{"compound": "amorphous hydrogenated silicon carbide (a-SiC:H) containing 42 at.% hydrogen (Si40C44H60 model)", "system": "reaction Si-H + H2 → Si-H + H2 of one molecule with one Si-H bond, at one 1.5 Å bond picked for a low product, with the attacked Si bonded to 1 H and 3 C, and the leaving H to 1 Si", "method": "rev-vdW-DF2 on r2SCAN+rVV10 geometries", "remark": "barely checked against measurements; the glass is a bond-switching model; other bonds change too; probably about 0.2 eV too low, to judge by coupled cluster on molecules", "ETS (vs. free gas + empty glass) [eV]": 2.65, "activation barrier ΔE‡ referenced to the molecule's most stable precursor state at the bond [eV]": 2.73}
{"compound": "bare TiN(100) surface", "system": "reaction [C2H3O2]* + MoF6 → F* + [C2H3O2]MoF5* at a full inhibitor layer of acetic acid (bound by AcOH → C2H3O2* + ½ H2; 5.6 per nm²), 1.78 nm² cell", "method": "optB88-vdW//r2SCAN+rVV10", "remark": "not checked against measurements; from a constrained structure, not a true saddle", "ΔETS (vs. separated reactants) [eV]": -0.81}
{"compound": "SiOCH model surface of methylated a-SiO2 (2.8 Si-CH3/nm², 1.4 OH/nm²)", "system": "reaction O-[C3H9Si]* + CoCp2 → O-Co(C5H5)* + [C3H9Si]C5H5 (CoCp2 = bis(cyclopentadienyl)cobalt) at a full inhibitor layer of (dimethylamino)trimethylsilane (bound by SiMe3(NMe2) + H* → SiC3H9* + C2H7N; 0.7 per nm²), 1.45 nm² cell", "method": "HSE06-D3(BJ)//r2SCAN+rVV10", "remark": "not checked against measurements; a higher saddle may lie on the way; from a constrained structure, not a true saddle; one patch of a glass that a learned potential made; the slab may have a lower form", "ΔETS (vs. separated reactants) [eV]": 2.54, "reaction barrier from the adsorbed state [eV]": 3.21}
{"compound": "amorphous MoO3 slab with a surface OH density of 4.1 per nm², modeling the native oxide on molybdenum", "system": "reaction [C4H9O3P]H* + MoO2Cl2 → [C4H9O3P]MoO2Cl* + HCl at a full inhibitor layer of butylphosphonic acid (bound by BuPO3H2 + OH* → PC4H10O3* + H2O; 3.4 per nm²), 1.46 nm² cell", "method": "rev-vdW-DF2//r2SCAN+rVV10", "remark": "not checked against measurements; from a constrained structure, not a true saddle; one patch of a glass that a learned potential made", "ΔETS (vs. separated reactants) [eV]": -0.04, "reaction barrier from the adsorbed state [eV]": 0.50}
{"compound": "amorphous Al2O3 with 7.2 OH per nm²", "system": "reaction Mo(CO)6 → Mo(CO)5* + CO at a full inhibitor layer of acetylacetone (enol) (bound by Hacac + OH* → C5H7O2* + H2O; 3.6 per nm²), 1.11 nm² cell", "method": "ωB97M-V//r2SCAN+rVV10", "remark": "not checked against measurements; a surface atom is drawn up, over an unknown barrier; an unconfirmed saddle; one patch of a glass that a learned potential made; the slab has a lower form", "ΔETS (vs. separated reactants) [eV]": 1.39, "reaction barrier from the adsorbed state [eV]": 1.92}
{"compound": "amorphous HfO2 with 6.7 OH per nm²", "system": "reaction O-H* + HfCp(NMe2)3 → O-Hf(C5H5)(NMe2)2* + HNMe2 (HfCp(NMe2)3 = (cyclopentadienyl)tris(dimethylamido)hafnium) at a full inhibitor layer of butylphosphonic acid (bound by BuPO3H2 + OH* → PC4H10O3* + H2O; 3.3 per nm²), less one molecule per cell,, 1.19 nm² cell", "method": "rev-vdW-DF2//r2SCAN+rVV10", "remark": "not checked against measurements; from a constrained structure, not a true saddle; one patch of a glass that a learned potential made", "ΔETS (vs. separated reactants) [eV]": -0.72, "reaction barrier from the adsorbed state [eV]": 0.33, "ΔETS = ETS(with inhibitor) − ETS(without inhibitor), best site on each surface [eV]": 0.68}
{"compound": "pristine Co(0001)", "system": "reaction Hf(NMe2)4 → Hf(NMe2)3* + NMe2* (Hf(NMe2)4 = tetrakis(dimethylamido)hafnium) at a full inhibitor layer of acetylacetone (enol) (bound by Hacac → C5H7O2* + ½ H2; 2.7 per nm²), 1.47 nm² cell", "method": "r2SCAN+rVV10", "remark": "not checked against measurements; a structure isn't fully relaxed; from a constrained structure, not a true saddle", "ΔETS (vs. separated reactants) [eV]": 2.90, "reaction barrier from the adsorbed state [eV]": 3.66}
{"compound": "pristine Cu(111)", "system": "reaction [C5HF6O2]* + Hf(NMe2)4 → NMe2* + [C5HF6O2]Hf(NMe2)3* (Hf(NMe2)4 = tetrakis(dimethylamido)hafnium) at a full inhibitor layer of hexafluoroacetylacetone (enol) (bound by Hhfac → C5HO2F6* + ½ H2; 2.7 per nm²), 1.48 nm² cell", "method": "rev-vdW-DF2//r2SCAN+rVV10", "remark": "not checked against measurements; from a constrained structure, not a true saddle", "ΔETS (vs. separated reactants) [eV]": 1.20, "reaction barrier from the adsorbed state [eV]": 1.70}